Calculated properties

Task: estimate the r2SCAN+rVV10 shifted to the HSE06 gap result for CsGdZnS3 [Cmcm, #63].
Answer: static index of refraction (electronic only) 2.18, electronic part of the relative permittivity (ε_el) 4.74, refractive index n (λ = 589 nm) 2.27, static electronic birefringence 0.103, birefringence at a wavelength of 589 nm 0.125 and Abbe number V_d 17

Task: estimate the r2SCAN+rVV10 shifted to the HSE06 gap result for FrPbBiCl6 [P312].
Answer: static index of refraction (electronic only) 1.82, electronic part of the relative permittivity (ε_el) 3.33, refractive index n (λ = 589 nm) 1.88, static electronic birefringence 0.012, birefringence at a wavelength of 589 nm 0.015 and Abbe number V_d 22

Task: estimate the r2SCAN shifted to the HSE06 gap result for VO(AsO4) [Pna21, #33].
Answer: static index of refraction (electronic only) 2.14, electronic part of the relative permittivity (ε_el) 4.56, refractive index n (λ = 589 nm) 2.26, static electronic birefringence 0.044, birefringence at a wavelength of 589 nm 0.057 and Abbe number V_d 11

Q: What does r2SCAN+rVV10 shifted to the HSE06 gap give for Gd(NO3)3 [P21/c, #14]?
A: The static index of refraction (electronic only) is 1.70, the electronic part of the relative permittivity (ε_el) is 2.90, the refractive index n (λ = 589 nm) is 1.73, the static electronic birefringence is 0.118, the birefringence at a wavelength of 589 nm is 0.126 and the Abbe number V_d is 38.

Q: What does r2SCAN shifted to the HSE06 gap give for KZnScS3 [Cmcm, #63]?
A: The static index of refraction (electronic only) is 2.24, the electronic part of the relative permittivity (ε_el) is 5.02, the refractive index n (λ = 589 nm) is 2.36, the static electronic birefringence is 0.148, the birefringence at a wavelength of 589 nm is 0.194 and the Abbe number V_d is 13.

Q: What does r2SCAN+rVV10 shifted to the HSE06 gap give for C9H8N2S5 [P-1, #2]?
A: The static index of refraction (electronic only) is 2.01, the electronic part of the relative permittivity (ε_el) is 4.03, the refractive index n (λ = 589 nm) is 2.15, the static electronic birefringence is 0.473, the birefringence at a wavelength of 589 nm is 0.683 and the Abbe number V_d is 7.1.

Task: estimate the r2SCAN+rVV10 shifted to the HSE06 gap result for CsMgSbS3 [P21/m, #11].
Answer: static index of refraction (electronic only) 2.34, electronic part of the relative permittivity (ε_el) 5.49, refractive index n (λ = 589 nm) 2.56, static electronic birefringence 0.365, birefringence at a wavelength of 589 nm 0.537 and photon energy at which the direct absorption coefficient reaches 1 μm⁻¹ 2.63 eV

Task: estimate the r2SCAN+rVV10 shifted to the HSE06 gap result for NaHgAlCl4 [P21/m, #11].
Answer: static index of refraction (electronic only) 1.74, electronic part of the relative permittivity (ε_el) 3.04, refractive index n (λ = 589 nm) 1.79, static electronic birefringence 0.027, birefringence at a wavelength of 589 nm 0.040 and Abbe number V_d 23

Q: What does r2SCAN+U shifted to the HSE06 gap give for CsCrF4 [P-62m, #189]?
A: The static index of refraction (electronic only) is 1.52, the electronic part of the relative permittivity (ε_el) is 2.30, the refractive index n (λ = 589 nm) is 1.53, the static electronic birefringence is 0.017, the birefringence at a wavelength of 589 nm is 0.018 and the Abbe number V_d is 71.

Task: estimate the r2SCAN+U shifted to the HSE06 gap result for Na2Co3O6 [C2/m, #12].
Answer: static index of refraction (electronic only) 2.32, electronic part of the relative permittivity (ε_el) 5.37, refractive index n (λ = 589 nm) 2.51, static electronic birefringence 0.392, birefringence at a wavelength of 589 nm 0.506 and Abbe number V_d 6.7

Task: estimate the r2SCAN shifted to the HSE06 gap result for Ba2PdThO6 [Fm-3m].
Answer: static index of refraction (electronic only) 2.28, electronic part of the relative permittivity (ε_el) 5.21, refractive index n (λ = 589 nm) 2.39, Abbe number V_d 16, photon energy at which the direct absorption coefficient reaches 1 μm⁻¹ 3.90 eV and calculated onset–gap separation (E_onset − E_gap) 0.35 eV

Q: What does r2SCAN shifted to the HSE06 gap give for Ag2V2O7 [Fdd2, #43]?
A: The static index of refraction (electronic only) is 2.54, the electronic part of the relative permittivity (ε_el) is 6.46, the refractive index n (λ = 589 nm) is 4.03, the static electronic birefringence is 0.270, the birefringence at a wavelength of 589 nm is 0.734 and the photon energy at which the direct absorption coefficient reaches 1 μm⁻¹ is 1.93 eV.